Formula	Symmetry	System	Method	Remark	Result
SrCaNi4	R-3m	-	DFT (r2SCAN)	the magnetic order is undecided	net spin moment 0.11 μ_B/atom
RhScP(11-21)	P-62m, #189	-	DFT (r2SCAN)	-	adsorption energy of intact CH4 (r²SCAN) -0.33 eV; r2SCAN dissociative adsorption energy of CH4 (adjacent fragments) 0.12 eV
HfZnS3	Pnma, #62	-	DFT (r2SCAN)	-	cell volume per atom 22.7 Å³ per atom
Li2Ca2Ta3O10	I4/mmm	(001) surface	DFT (r2SCAN)	-	workfunction 1.56 eV
TaPbF9(010)	C2/c, #15	-	band alignment in G0W0 (on r²SCAN's bands)	-	ionization energy (G0W0) 12.44 eV; electron affinity χ of the lowest-energy surface from G_0W_0 8.26 eV
GeIrS	Pca21	-	r²SCAN+rVV10	-	net spin moment 0.00 μ_B/atom
NC–Si–Si(NH)–CH3 surface dimer	-	-	DFT (PBE)	-	strain and steric energy 1.12 eV per dimer; ionization energy 5.60 eV
LaPt2Si2	P4/nmm	(102) surface	DFT (r2SCAN)	-	workfunction 4.04 eV
Pb4Rh4Cs	I4/m, #87	-	DFT (PBE)	-	net spin moment 0.00 μ_B/atom
La2Th5Si12	P6/mmm	-	r²SCAN+rVV10	-	formation energy -0.62 eV/atom
CAN-structured AlAsO4 molecular sieve under 1 bar at 310 K	-	single-component CF4	the DFT code (rVV10)	-	activation barrier for diffusion in the crystal 0.220 RT; log10(K_H [mmol g⁻¹ bar⁻¹]) 2.41
Rh3Ga2Ge5	I4/mmm	(111) surface	RPBE	-	ΔE_C (RPBE) 3.18 eV; RPBE adsorption energy of CH3 0.60 eV; difference in adsorption energy (C minus CH3) calculated with the RPBE functional 2.58 eV
α-Mg2P2O7	P21/c	-	DFT (r2SCAN)	-	net spin moment 0.00 μ_B/atom
Be12NaS12Cl	R3, #146	-	DFT (r2SCAN)	-	cell volume per atom 15.2 Å³ per atom
NbSe2Cl2	C2/m, #12	-	DFT (r2SCAN)	-	formation energy -1.13 eV/atom
Zn3MgTe4	Pnma, #62	-	r²SCAN+rVV10	-	formation energy -0.61 eV/atom